Crystal  Space group  Case  Theory  Remark  Result
In2AlSb3  P3m1  -  PET-OMAD-S (machine-learned potential)  -  elastic modulus C44 20.90 GPa; VRH Poisson's ratio 0.279; Vickers hardness (empirical model) 3.582 GPa; longitudinal sound velocity v_l (polycrystalline) 3.834 km s⁻¹; transverse sound velocity v_t of the polycrystalline aggregate 2.122 km s⁻¹; Θ_D (elastic) 220.2 K
La2PbSnO6  R-3  -  MACE-MPA-0 (machine-learned potential)  -  elastic modulus C44 33.26 GPa; VRH Poisson's ratio 0.304; longitudinal sound velocity v_l (polycrystalline) 4.391 km s⁻¹; transverse sound velocity v_t of the polycrystalline aggregate 2.332 km s⁻¹; Θ_D (elastic) 303.5 K
Fe2SbTe  P-6m2  -  PET-OMat-S (machine-learned potential)  -  elastic modulus C44 51.20 GPa; VRH Poisson's ratio 0.074; longitudinal sound velocity v_l (polycrystalline) 3.510 km s⁻¹; transverse sound velocity v_t of the polycrystalline aggregate 2.381 km s⁻¹; Θ_D (elastic) 294.0 K
CaMgPt3O8  R3m  -  SevenNet-0 (machine-learned potential)  -  elastic modulus C44 19.96 GPa; VRH Poisson's ratio 0.373; longitudinal sound velocity v_l (polycrystalline) 4.578 km s⁻¹; transverse sound velocity v_t of the polycrystalline aggregate 2.063 km s⁻¹; Θ_D (elastic) 294.8 K
PrRu3C2  P6/mmm  -  PET-OMat-S (machine-learned potential)  -  elastic modulus C44 100.5 GPa
SiSn  P-3m1  -  PET-MAD-S 1.6 (machine-learned potential)  -  elastic modulus C44 24.08 GPa; VRH Poisson's ratio 0.296; Vickers hardness (empirical model) 3.898 GPa; longitudinal sound velocity v_l (polycrystalline) 4.441 km s⁻¹; transverse sound velocity v_t of the polycrystalline aggregate 2.390 km s⁻¹; Θ_D (elastic) 264.9 K
ZnTiCl6  R-3  -  PET-MAD-S 1.6 (machine-learned potential)  -  elastic modulus C44 21.33 GPa; VRH Poisson's ratio 0.232; longitudinal sound velocity v_l (polycrystalline) 4.462 km s⁻¹; transverse sound velocity v_t of the polycrystalline aggregate 2.635 km s⁻¹; Θ_D (elastic) 310.8 K
Fe2Co3Pt3  P4mm  -  PET-OMat-S (machine-learned potential)  -  elastic modulus C44 121.7 GPa; VRH Poisson's ratio 0.243; longitudinal sound velocity v_l (polycrystalline) 4.328 km s⁻¹; transverse sound velocity v_t of the polycrystalline aggregate 2.520 km s⁻¹; Θ_D (elastic) 353.9 K
In2AlAs3  P3m1  lattice fixed to that of In2AlSb3  PBEsol  doubtful  elastic modulus C44 21.00 GPa; VRH Poisson's ratio 0.076; longitudinal sound velocity v_l (polycrystalline) 3.355 km s⁻¹; transverse sound velocity v_t of the polycrystalline aggregate 2.272 km s⁻¹; Θ_D (elastic) 230.7 K
LiLa2ZnTl2  P-6m2  -  MACE-MPA-0 (machine-learned potential)  -  elastic modulus C44 25.11 GPa; VRH Poisson's ratio 0.242; longitudinal sound velocity v_l (polycrystalline) 2.921 km s⁻¹; transverse sound velocity v_t of the polycrystalline aggregate 1.704 km s⁻¹; Θ_D (elastic) 189.7 K
Co5Ag6Cu  P3m1  -  EAM (force field)  -  elastic modulus C44 39.42 GPa; VRH Poisson's ratio 0.352; longitudinal sound velocity v_l (polycrystalline) 4.532 km s⁻¹; transverse sound velocity v_t of the polycrystalline aggregate 2.167 km s⁻¹; Θ_D (elastic) 298.4 K
OsRhAl2  Fm-3m  -  optB86b-vdW  -  elastic modulus C44 128.2 GPa; VRH Poisson's ratio 0.264; longitudinal sound velocity v_l (polycrystalline) 6.060 km s⁻¹; transverse sound velocity v_t of the polycrystalline aggregate 3.432 km s⁻¹; Θ_D (elastic) 477.5 K